Computed values

Compound; Symmetry; System; Theory; Remark; Result
OH-terminated SiO₂(101) (α-cristobalite, single silanols, 4.9 OH nm⁻²); -; etch step (*NH)SiF3 + H2O(g) → *NH2 + SiF3(OH)(g) (H2O breaking the last Si-N back bond), A_cell = 1.63 nm²; transition-state theory on HSE06-D3(BJ)//r2SCAN+rVV10 with a ωB97M-V cluster correction; r2SCAN+rVV10 missed its lab check on barriers; "log₁₀ of the barrier-crossing rate (s⁻¹ per free site) from the gas phase at 250 °C and 1 Torr -5.0; log₁₀ of the barrier-crossing rate (s⁻¹ per free site) from the gas phase at 600 °C and 1 Torr -2.3; log₁₀[k(25 °C)/s⁻¹] for reaction from the adsorbed complex -11.6; log₁₀[k(250 °C)/s⁻¹] for reaction from the adsorbed complex -1.7; log₁₀[k(600 °C)/s⁻¹] for reaction from the adsorbed complex 3.6"
SiCl₂OH(ads) on Mo₃Si(110) with Si termination; -; -; rev-vdW-DF2; this method missed its lab check; E_form using H₂O, SiH₄, HCl and H₂ gases as references -3.73 eV
Al; Fm-3m; Si on Al's site at the intrinsic stacking fault on (111); RPBE on rescaled r2SCAN geometries (VASP); not checked against measurements; E_seg at the site nearest the fault plane, negative for binding -0.035 eV
amorphous InGaZnO4 (cooled at 270 K/ps); -; O atom (bonded to 2 In and 1 Zn at 1.90 to 2.13 Å), defect-free, quenched sample 4; HSE06 on r2SCAN geometries; "such values missed their lab check; a learned potential made the glass"; electric quadrupole coupling constant C_Q of the O-17 nucleus 4.28 MHz
a layer of atomic O on the Ir(111) surface; -; 5.2 O atoms/nm²; BEEF-vdW on rescaled rev-vdW-DF2 geometries; the same calculation in rev-vdW-DF2 missed its lab check on pure metals; mean adsorption energy per O atom (O taken from gaseous H2O minus H2, negative if exothermic) 0.74 eV
gas-phase reaction PH2(iBu) → PH + isobutane; -; -; PBE0-D3(BJ); "not checked against measurements; the products need a change of spin"; "Δ‡H at 298 K (one step) 256.7 kJ mol⁻¹; Δ‡S (one step, 298 K, 1 bar) 8 J/(mol K)"
bare Ru(0001); -; "reaction Ru(EtCp)2 → C14H17Ru* + H* (by C-H scission; Ru(EtCp)2 = bis(ethylcyclopentadienyl)ruthenium) at a full inhibitor layer of HCOOH (bound by HCOOH → CHO2* + ½ H2; 7.6 per nm²), less one molecule per cell,, 1.57 nm² cell, gas at 10 Pa"; transition-state theory on optB88-vdW//r2SCAN+rVV10; "not checked against measurements; an unconfirmed saddle; with estimated vibrations"; "Arrhenius activation energy of the surface reaction starting from the adsorbed state at 250 °C 1.37 eV; log10 of the first-order rate constant for reaction of the adsorbed species, in s⁻¹, at 250 °C -0.4; log10(k_rev/s⁻¹) at 250 °C 12.7; log10 of the reaction probability at 250 °C -10.3"
restructured model of amorphous Si₃N₄ containing NH₂ and NH; -; recoil ejection of Si(NH2) from the surface, outward momentum normal to the surface imparted to the entire Si(NH₂) moiety, attached via 3 Si–N bonds with its Si lying 2.25 Å beneath the topmost atom, 1.16 nm² simulation cell, 0 K; HSE06 on r2SCAN geometries; "not checked against measurements; a learned potential made the glass"; energy to remove a neutral Si(NH₂) fragment to infinity without any relaxation 12.44 eV
Mo(C₆H₆)(CO)₃/Mo(110); -; -; RPBE//rev-vdW-DF2; the same calculation in rev-vdW-DF2 missed its lab check on binding energies; "free energy of adsorption with harmonic vibrational contributions at 200 °C and 10 Pa -1.12 eV; free energy of adsorption with harmonic vibrational contributions at 300 °C and 10 Pa -0.78 eV; free energy of adsorption with harmonic vibrational contributions at 400 °C and 10 Pa -0.45 eV"
Mo₂CoB₂; Immm; -; r2SCAN with spin–orbit coupling; not checked against measurements; "λe-ph 0.351; a-axis transport EPC constant 0.374; transport electron-phonon coupling constant λtr along b 0.399; λtr,c 0.385; Allen-Dynes logarithmic average phonon frequency 31.5 meV"
MoF₆ + HN(CH₃)₂ → Mo(N(CH₃)₂)F₅ + HF (protonolysis, gas phase); -; -; transition-state theory with Eckart tunneling on ωB97M-V//ωB97X-D3(BJ); this method missed its lab check on rates; "log10 of the high-pressure-limit rate constant (cm³ molecule⁻¹ s⁻¹) at 100 °C -21.9; log10 of the high-pressure-limit rate constant (cm³ molecule⁻¹ s⁻¹) at 200 °C -20.3; log10 of the high-pressure-limit rate constant (cm³ molecule⁻¹ s⁻¹) at 300 °C -19.3; log10 of the high-pressure-limit rate constant (cm³ molecule⁻¹ s⁻¹) at 400 °C -18.5"
pair of neutral Br and Te atoms in vacuum; -; lowest state found, referenced to the free atoms; scalar-relativistic LDA; not checked against measurements; "energy relative to the separated atoms at R = 2.2 Å -2.796 eV; energy relative to the separated atoms at R = 2.4 Å -3.375 eV"
NiAs-type LaI; -; cell and coordinates from the r²SCAN meta-GGA; GGA-PBEsol; "the structure isn't fully relaxed; without dispersion, so weakly bound layers or chains may lie too far apart"; average Fermi velocity 4.34 ×10⁵ m/s
Si(100)-2×1 surface saturated with H–Si–Si–OH dimers, all oriented the same way within a row; -; intact adsorbed Ta(NMe2)5, θ = 0.85 nm⁻²; r2SCAN on r2SCAN+rVV10 geometries; -; adsorbate-induced VL shift vs. the surface before adsorption -0.34 eV
Nb; Im3̄m; jump of one solute V atom into a neighboring Nb vacancy, hop length 2.86 Å, hop vector (0.5, 0.5, 0.5) in units of the lattice vectors a, b, c; r²SCAN; "not checked against measurements; not relaxed in its magnetic state"; migration energy Em 0.82 eV
bare (1̄11) surface of monoclinic HfO₂; -; reaction Hf(acac)2* + Hacac(g) → Hf(acac)3* + H* (on O) at a top Hf atom (originally bonded to 6 O), 1.31 nm² slab cell; HSE06-D3(BJ)//r2SCAN+rVV10; "not checked against measurements; a state may be metastable; crowded by its periodic images; the last uptake includes an O atom's return to its site"; reaction energy for uptake of the ligand -0.19 eV
Zn-Mo co-doped wurtzite GaN with 12.5% Zn and 4.17% Mo on the cation sites; -; unstressed, one Ga₄₀Zn₆Mo₂N₄₈ SQS, uniform polarity inversion across the flat-layer hexagonal state; GGA-PBEsol; "the same calculation in r2SCAN+rVV10 missed its lab check; real films switch at far lower fields"; "Ec (intrinsic, max. path slope, forward) 28.7 MV/cm; theoretical intrinsic coercivity from the steepest slope of the polarization-reversal path, backward 29.3 MV/cm"
bare W(110) slab; -; reaction MoO2(acac)2 → MoO2(acac)* + acac* (MoO2(acac)2 = bis(acetylacetonato)dioxomolybdenum), in-plane cell area 1.48 nm²; optB88-vdW//r2SCAN+rVV10; "r2SCAN+rVV10 missed its lab check on barriers; a higher saddle may lie on the way; other bonds change too; the adsorbed molecule has a nearly broken bond"; energy barrier with respect to the adsorbed state 0.44 eV
SiO₂ on (111) silicon; -; "Si atom (bonded to 4 O at 1.60 to 1.62 Å; 4.0 Å from the defect's centre; 2.4 Å into the amorphous SiO2 from the interface) at interstitial H (charge -1; 0.6 Å into the amorphous SiO2 from the interface) in a stack"; PBEsol ΔSCF on HSE06 geometries; "atoms' shifts narrowly missed their lab check; one small model of the interface; a lower structure may be missing; the frozen core made Si's shifts 12% too large in test molecules; includes this model's interface dipole"; "Si 2p core-level shift relative to the mean binding energy inside defect-free Si 2.78 eV; initial-state Si 2p CLS vs. the mean line of the defect-free Si interior 0.78 eV; core-hole relaxation contribution to the Si 2p photoelectron binding-energy shift, with zero at the mean line inside the defect-free silicon 2.00 eV"
Zn-Hf co-doped wurtzite AlN with 16.7% Zn and 16.7% Hf on the cation sites; -; (0001) film, +2% biaxial strain, one Al₃₂Zn₈Hf₈N₄₈ SQS, single-domain; r2SCAN+rVV10; this method missed its lab check; clamped-film piezoelectric coefficient d33,f along the film normal 12.43 pm/V
Y₂Al; Pnma; DFT-r2SCAN optimised structure, b0 < a0 < c0; r²SCAN; -; average Fermi velocity 2.82 ×10⁵ m/s
gas-phase oxidative addition Rh(C2H4)2(acac) + H2 → RhH2(C2H4)2(acac); -; acac: acetylacetonate; transition-state theory with Eckart tunneling on r2SCAN-D4//ωB97X-D3(BJ); "the same calculation in ωB97M-V missed its lab check on rates; may be far slower at low pressure"; "log10 of the high-pressure-limit rate constant (cm³ molecule⁻¹ s⁻¹) at 100 °C -20.6; log10 of the high-pressure-limit rate constant (cm³ molecule⁻¹ s⁻¹) at 200 °C -18.7; log10 of the high-pressure-limit rate constant (cm³ molecule⁻¹ s⁻¹) at 300 °C -17.4; log10 of the high-pressure-limit rate constant (cm³ molecule⁻¹ s⁻¹) at 400 °C -16.5"
polar Pca2₁ HfO₂ containing Ni on 3.12% of cation sites together with compensating O-site vacancies on 1.56% of O sites; -; zero stress, single Hf₃₁NiO₆₃ SQS, homogeneous polarization switching via the tetragonal phase; GGA-PBEsol; "the same calculation in r2SCAN+rVV10 missed its lab check; the tetragonal structure is distorted; real films switch at far lower fields"; "Ec (intrinsic, max. path slope, forward) 24.7 MV/cm; theoretical intrinsic coercivity from the steepest slope of the polarization-reversal path, backward 13.1 MV/cm"
the gas-phase dissociative electron attachment e⁻ + MoO(Me-amd)2 → MoO(Me-amd)⁻ + Me-amd; -; Me-amd: N,N'-dimethylacetamidinato; PBE0-D3(BJ)//ωB97X-D3(BJ); "not checked against measurements; a ground state's spin is unsure"; minimum energy thermochemically required for the reaction at 0 K 4.26 eV